Computed values

- amorphous Al2O3 with 7.2 OH per nm², reaction MoO2Br2 → MoO2Br* + Br* at a full inhibitor layer of bis(dimethylamino)dimethylsilane (bound by SiMe2(NMe2)2 + H* → SiC4H12N* + C2H7N; 1.8 per nm²), less one molecule per cell,, 1.11 nm² cell, gas at 10 Pa: transition-state theory on HSE06-D3(BJ)//r²SCAN+rVV10 (remark: not checked against measurements; one patch of a glass that a learned potential made; the slab has a lower form; with estimated vibrations) log10 of the rate constant from the adsorbed state in s⁻¹ at 400 °C 3.4
- gaseous AsOI2, name: diiodooxoarsenic: ωB97X-D3(BJ) ω_harm (mode 1 of 6, numbered by increasing wavenumber) 68 cm⁻¹, ω_harm (mode 2 of 6, numbered by increasing wavenumber) 164 cm⁻¹, ω_harm (mode 3 of 6, numbered by increasing wavenumber) 173 cm⁻¹, ω_harm (mode 4 of 6, numbered by increasing wavenumber) 233 cm⁻¹, ω_harm (mode 5 of 6, numbered by increasing wavenumber) 284 cm⁻¹, ω_harm (mode 6 of 6, numbered by increasing wavenumber) 946 cm⁻¹
- 180° domain wall on the (101̄0) plane in wurtzite Zn₀.₆₆₇Mg₀.₃₃₃O, IDB*-type inversion domain wall (zigzag), one random occupation of a 216-site cell: r²SCAN on r²SCAN+rVV10 geometries (remark: not checked against measurements) σDW 153 mJ/m², average barrier to domain-wall displacement by one step with the wall constrained to stay planar 215 mJ/m²
- O vacancy in a stack of monoclinic HfO₂(001) sandwiched between Ti₃AlC(001) electrodes, d = 2.0 Å from the electrode's outermost plane, interface 2, 1 Al + 2 Hf coordination, 7.5×10¹³ cm^-2: HSE06 (remark: one site in one model; includes a false magnetism of the electrode; far spins add noise; not checked against measurements) E_form (EF = electrode Fermi level, μ referenced to molecular O₂) 5.59 eV, energy to transfer this site's O into an inner interstitial site of the electrode (negative if energetically favourable) 1.60 eV, scavenging energy for moving this site's O into an existing C vacancy in the electrode (negative = favourable) 0.33 eV, energy to move O from this site to the nearer interface (negative if favorable) 0.28 eV
- IGZO (P2/m, monoclinic), tin–vacancy defect pair (Sn_Ga–V_O), with an ordered cation distribution, O site with local environment 2 Ga + 2 Zn, mean neighbour distance 1.99 Å, net spin moment 0 μB when the charge is +3 and 1 μB when it is +2, in a metastable geometry when it is +3: DD-r²SCAN (remark: one charge is never the lowest (negative U); the pair isn't bound at some charges) generalised configuration coordinate offset ΔQ between the +3 and +2 charge states 5.35 amu^½ Å, peak atomic displacement for the +3/+2 charge-state pair 0.40 angstrom
- the reaction RuO(OH)* → RuO* + OH* on Ru(0001): harmonic transition-state theory on rev-vdW-DF2 (remark: this method missed its lab check on barriers) log₁₀ of the forward rate constant kf (s⁻¹) at 200 °C 5.4, log₁₀ of the forward rate constant kf (s⁻¹) at 300 °C 6.7, log₁₀ of the forward rate constant kf (s⁻¹) at 400 °C 7.6, base-10 logarithm of the per-site reverse rate constant in s⁻¹ at 300 °C and unit coverages 8.3
- Si(100)-(2×1):H with one H per dimer atom, reaction Si-H* + Hf(MeCp)2Me(OMe) → Si-Hf(MeCp)2(OMe)* + CH4 (Hf(MeCp)2Me(OMe) = methoxo(methyl)bis(methylcyclopentadienyl)hafnium), supercell area 1.18 nm², p_gas = 10 Pa: transition-state theory on r²SCAN+rVV10 (remark: this method missed its lab check on sticking probabilities; with estimated vibrations) log10 of the net rate per site in s⁻¹ at 150 °C, ignoring competing reactions -10.5, log10 of the net rate per site in s⁻¹ at 250 °C, ignoring competing reactions -8.9, log10 of the net rate per site in s⁻¹ at 350 °C, ignoring competing reactions -7.7, log10 of the net rate per site in s⁻¹ at 450 °C, ignoring competing reactions -6.8
- elementary step SiCl₂OH* + * → SiClOH* + Cl* on Mo₃Si(110) with Si termination: harmonic transition-state theory on optB88-vdW//rev-vdW-DF2 (remark: the same calculation in rev-vdW-DF2 missed its lab check on barriers) log₁₀ of the forward rate constant kf (s⁻¹) at 200 °C 8.7, log₁₀ of the forward rate constant kf (s⁻¹) at 300 °C 9.3, log₁₀ of the forward rate constant kf (s⁻¹) at 400 °C 9.7, base-10 logarithm of the per-site reverse rate constant in s⁻¹ at 300 °C and unit coverages 11.4
- amorphous In-Ga-O with In:Ga = 3:1, O atom (of those within 4 Å) whose 1s level changes most at an O vacancy (charge 0): HSE06 on r²SCAN geometries (remark: such values missed their lab check; a learned potential made the glass; some sites may ionize in a larger cell; some sites aren't minima in HSE06; some sites include a lasting rearrangement of the glass) unsigned ¹⁷O QCC (C_Q), avg. of 14 sites 4.59 MHz, lowest absolute value of C_Q(¹⁷O) across 14 sites 1.52 MHz, ¹⁷O C_Q magnitude (max of 14 sites) 7.11 MHz, site-to-site variation in the absolute ¹⁷O quadrupole coupling constant C_Q (1σ, 14 sites) 1.61 MHz, mean magnitude of the ¹⁷O quadrupolar coupling constant C_Q over the 5 sites coordinated by 2 In and 1 Ga 5.37 MHz, size of the quadrupole coupling C_Q of ¹⁷O (mean over the 4 sites where it's bonded to 3 In) 4.88 MHz
- methylated a-SiO₂ representing SiOCH, with surface densities of 2.8 nm⁻² for Si-CH₃ and 1.4 nm⁻² for OH, reaction OH* + PhCOOH → C7H5O2* + H2O (PhCOOH = benzoic acid), supercell area 1.45 nm², p_gas = 10 Pa: transition-state theory on optB88-vdW//r²SCAN+rVV10 (remark: not checked against measurements; one patch of a glass that a learned potential made; the slab may have a lower form) Arrhenius desorption energy E_des of the gaseous product, T = 250 °C 0.42 eV, common logarithm of k_des in s⁻¹ for the volatile product at 250 °C 10.5
- Ru(EtCp)2 adsorbed on bare RuAl(110), not dissociated, surface concentration 1.00E14 cm-2: r²SCAN+rVV10 (remark: this method missed its lab check; partly dissociated, with a bond stretched by over 18%; at best metastable, as a reacted form is lower in r2SCAN+rVV10) electronic adsorption energy ΔE_ads, exothermic negative -1.92 eV
- gaseous Zr(NH2)(NMe2)2, name: amidobis(dimethylamido)zirconium: ωB97X-D3(BJ) net Hirshfeld charge on the Zr atom 0.51 e, Hirshfeld charge of the amido ligand -0.21 e, net charge on each dimethylamido ligand from Hirshfeld population analysis -0.15 e, spin population (Hirshfeld) of the zirconium atom 0.95, amido ligand spin population (Hirshfeld) 0.01, Hirshfeld spin population summed over the atoms of each NMe2 ligand 0.02
- the reaction SiFI2* → SiI2* + F* on Co/Si-terminated CoSi(100): RPBE//rev-vdW-DF2 reaction barrier measured from the adsorbed reactant 1.70 eV
- amorphous InGaZnO_x (In/Ga/Zn molar ratio 1/1/2), Ga atom (bonded to 6 O; 3.73 Å from the defect) at an O vacancy holding one H (charge +1; as H on metal; the missing O was bonded to 1 In, 1 Ga and 2 Zn; nearest metals Zn at 1.9 Å, Zn at 1.9 Å, In at 2.3 Å, Ga at 2.9 Å and Ga at 3.6 Å): r2SCAN (remark: not checked against measurements; a learned potential made the glass; without the cell's charged background, about 0.2 eV higher per unit of positive charge; with the core hole its sign may differ) Ga 1s XPS binding energy shift (initial-state approximation) referenced to the mean of all Ga sites in the defect-free film -0.58 eV, initial-state Ga 1s core-level binding energy shift relative to the same atom in the defect-free structure 0.17 eV
- pair of neutral Kr and Sr atoms in vacuum, energy: CM frame, scattering: classical, potential: repulsive part, state: lowest found: scalar-relativistic ωB97M-V (remark: not checked against measurements) σMT(E = 100 eV) 5.32 Å², σMT(E = 300 eV) 3.07 Å², σMT(E = 1000 eV) 1.55 Å², σMT(E = 3000 eV) 0.812 Å²
- gaseous Si(NH2)3, name: triamidosilicon: binary-encounter-Bethe (BEB) theory on Hartree-Fock orbitals with an ωB97M-V threshold (remark: not checked against measurements) total cross section for ionization by electron impact at 8 eV 0.254 Å², total cross section for ionization by electron impact at 10 eV 0.616 Å², total cross section for ionization by electron impact at 12 eV 1.11 Å², total cross section for ionization by electron impact at 15 eV 2.24 Å², total cross section for ionization by electron impact at 20 eV 4.37 Å², total cross section for ionization by electron impact at 30 eV 7.64 Å²
- Ga-doped wurtzite Al₀.₈₃Sc₀.₁₇N with Ga on 16.7% of cation sites, zero stress, one Al₃₂Sc₈Ga₈N₄₈ SQS supercell, coherent switching path through the planar layered-hexagonal structure: LDA (remark: the same calculation in r2SCAN+rVV10 missed its lab check; real films switch at far lower fields) intrinsic coercive field from the maximum slope of the switching path, forward 21.8 MV/cm, ideal coercive field from the steepest point of the switching energy profile, backward 21.9 MV/cm
- the bcc Mo(110) / B20 RhSi(001) junction, listed from the bottom up, matched at 6:2 surface cells, strained by up to 2.5%, each crystal's close-packed rows turned from the last one's by 13°: RPBE (remark: the same calculation in r2SCAN missed its lab check; an idealized interface) work of adhesion of RhSi on Mo 2.95 J/m2
- aqueous cleavage of the B-O bond of B(OH)2-OPO(OH)2 (a cluster model of borophosphosilicate glass) by HF2⁻, explicit solvation by 3 further H2O, 1 mol dm⁻³ etchant, by an associative mechanism: ωB97M-V/SMD//B3LYP-D4 (remark: this method missed its lab check) in vacuo electronic energy contribution to the free energy of activation at 25 °C 11.5 kJ mol⁻¹, implicit solvation contribution to the free energy barrier at 25 °C 15.3 kJ mol⁻¹, contribution of the zero-point energy change to the free energy of activation at 25 °C -0.4 kJ mol⁻¹, thermal enthalpy term ΔH‡_therm of the Gibbs energy of activation at 25 °C -3.5 kJ mol⁻¹, activation entropy term −TΔS‡ at 25 °C 10.2 kJ mol⁻¹
- amorphous Ga₂O₃, Ga atom (neighbours O at 1.80, 1.89, 1.90 and 1.91 Å; nearest metal Ga at 2.89 Å; 2.92 Å from the defect) at interstitial H (charge 0; as unbonded H; nearest metals Ga at 2.6 Å, Ga at 2.9 Å, Ga at 2.9 Å, Ga at 2.9 Å and Ga at 3.0 Å): r2SCAN (remark: a learned potential made the glass; the structure isn't a minimum in HSE06; this method's Ga and In couplings were 30 to 70% too small in two measured radicals; the isotropic part lacks core polarization; this form is never the stable one in HSE06) ⁶⁹Ga isotropic hyperfine coupling constant -16.1 MHz, smallest-magnitude principal value of the ⁶⁹Ga hyperfine tensor -15.4 MHz, intermediate-magnitude principal value of the ⁶⁹Ga hyperfine tensor -16.2 MHz, ⁶⁹Ga hyperfine tensor eigenvalue of greatest magnitude -16.6 MHz
- osmium (P6₃/mmc, hexagonal), suspended 0.44 nm diameter [21̄1̄0]-oriented nanowire, 3 atoms/cell: r2SCAN (remark: this method missed its lab check on elements' work functions; magnetic here, unlike the bulk, perhaps spuriously) work function 4.61 eV
- beta-silicon nitride, selenium incorporated on the nitrogen sublattice (Se_N), N site at Wyckoff 2c (3-fold axis), q = +1, without phonon–carrier scattering, defect density 1e20 cm⁻³: HSE06 (partly with r²SCAN force constants) + T-matrix and Boltzmann transport (remark: the same calculation in r2SCAN missed its lab check on dopants that give free carriers; the defect's scattering is probably a little low; this method makes the pure crystal's conductivity far too high) mean phonon scattering rate at 2 THz due solely to defect-induced IFC changes 0.22 ns⁻¹, mean phonon scattering rate at 3 THz due solely to defect-induced IFC changes 2.5 ns⁻¹, mean phonon scattering rate at 4 THz due solely to defect-induced IFC changes 5.1 ns⁻¹, mean phonon scattering rate at 6 THz due solely to defect-induced IFC changes 130 ns⁻¹, mean phonon scattering rate at 8 THz due solely to defect-induced IFC changes 120 ns⁻¹, mean phonon scattering rate at 12 THz due solely to defect-induced IFC changes 92 ns⁻¹
- dissociative ionization of gaseous RhH(CO)₄ into Rh(CO)₄ + H⁺ + 2 e⁻ by electron impact: r²SCAN-D4//ωB97X-D3(BJ) (remark: not checked against measurements) 0 K thermochemical limit for the reaction 16.39 eV
- 2×2-reconstructed AlN(0001) surface with N adatoms and H coverage, reaction Mg(C5H5)2(g) + H* → MgC5H5* + C5H6(g) (exchange with a surface group; the molecule's C atom bonds to the surface group's H atom, and the rest of the molecule stays on the surface) at a surface N adatom, slab model with a 1.00 nm² lateral cell: transition-state theory on rev-vdW-DF2//r²SCAN+rVV10 (remark: not checked against measurements; a higher saddle may lie on the way; the products lie above the transition state; the saddle covers only a later part of the step) log₁₀ of the first-order rate constant for crossing the barrier from the start of the path, in s⁻¹, at 1100 °C 9.0, log₁₀ of the first-order rate constant for crossing the barrier from the start of the path, in s⁻¹, at 1350 °C 9.6, log₁₀ of the first-order rate constant for crossing the barrier from the start of the path, in s⁻¹, at 1600 °C 10.0